Calculated properties

* amorphous InGaZnO4 (cooled at 3 K/ps), O atom (bonded to 2 In, 1 Ga and 1 Zn; 2.74 Å from the defect) at an O vacancy (charge +2; the missing O was bonded to 1 In and 1 Ga; nearest metals In at 2.3 Å, Zn at 2.9 Å, Ga at 3.1 Å, In at 3.2 Å and In at 3.3 Å): HSE06 on r2SCAN geometries (remark: such values missed their lab check; a learned potential made the glass; includes a lasting rearrangement of the glass) quadrupole coupling C_Q of ¹⁷O -2.15 MHz
* amorphous In-Ga oxide (In:Ga = 1:5), O atom (neighbours Ga at 1.89 Å (which has 4 O), Ga at 1.90 Å (4 O), Ga at 2.02 Å (4 O); 1.98 Å from the defect) at an O vacancy (charge 0; the missing O was bonded to 3 Ga; nearest metals Ga at 1.5 Å, Ga at 1.7 Å, Ga at 1.9 Å, Ga at 3.6 Å and Ga at 3.6 Å): DFT-r2SCAN (remark: such values missed their lab check; a learned potential made the glass) quadrupole coupling C_Q of ¹⁷O 4.63 MHz, field-gradient asymmetry η 0.63
* amorphous In-Ga oxide (In:Ga = 2:1), O atom (bonded to 1 In and 3 Ga at 1.89 to 2.16 Å), defect-free, quenched sample 4: HSE06 on r2SCAN geometries (remark: such values missed their lab check; a learned potential made the glass) quadrupole coupling C_Q of ¹⁷O 2.80 MHz
* non-crystalline In–Ga–Zn oxide with [In]:[Ga]:[Zn] = 3:2:1, O atom (bonded to 1 In and 2 Ga; 2.59 Å from the defect) at an O vacancy (charge 0; the missing O was bonded to 3 In and 1 Ga; nearest metals In at 1.9 Å, In at 2.1 Å, In at 2.4 Å, Ga at 2.4 Å and Ga at 3.7 Å): DFT-r2SCAN (remark: such values missed their lab check; a learned potential made the glass; it may ionize in a larger cell) quadrupole coupling C_Q of ¹⁷O 4.95 MHz, field-gradient asymmetry η 0.79